DFT results

optB88-vdW gives TaSnS₃Se (space group P3m1, trigonal) a N(E) within ~0.4 eV of EF of 0.307 states/eV per atom.
r²SCAN predicts that the point defect Ge_Si in wurtz-stannite Cu₂CdSiS₄ (1 out of 4) has a ΔE_sub of 0.98 eV.
TASK gives the point defect Fe_Mo (next to 5 S and 1 Te) in W₂Mo₂S₇Te (space group Pm, monoclinic) (1 out of 4) a net spin magnetisation per cell of 2 Bohr magnetons and a largest on-site spin moment of 2.949 Bohr magnetons.
HISS predicts that a sheet of AsSBr (space group P2₁/m, monoclinic) (3-layer slab) has an EA of 4.69 eV.
HSE06 gives a Hg₂SnSiAs₄(100) slab (space group I4̄, tetragonal) (15.0 Å thick) an ionization potential (IP) of 4.97 eV.
PBEsol predicts that CaAgTl₂Al (space group F222, orthorhombic) has a N(E) within ~0.4 eV of EF of 0.354 states/eV per atom.
HISS predicts that a Sc₅GeS₅(010) slab (space group C2/m, monoclinic) (7.8 Å thick) has a N(E) within ~0.2 eV of EF of 0.264 states/eV per atom.
r²SCAN gives Ba₅Mg₄Ga (space group P4/mmm, tetragonal) an average volume per atom of 40.1 Å3/atom.
MACE-MPA-0 (machine-learned potential) predicts that the (010) surface of LaYPd2In4 (space group Amm2) (11.4 Å film) has a surface energy per unit area of 0.93 J m⁻².
WC gives a Ti₂CuAl₄(112̄0) slab (space group R3m, rhombohedral) (4.2 Å thick) (remark: doubtful: the cells may differ in a second way, such as a distortion that only some of them made, so their differences needn't come from the stated change) a N(E) within ~0.2 eV of EF of 1.002 states/eV per atom.
PBEsol gives a Ba₂SH₂(112̄0) slab (space group P3̄m1, trigonal) (8.9 Å thick) a surface energy per unit area of 0.53 J m⁻².
HSE06 predicts that NbRh₅ (space group Cmmm, orthorhombic) (remark: doubtful: it includes the strain energy of another functional's geometry) has a ΔEf of -0.47 eV per atom.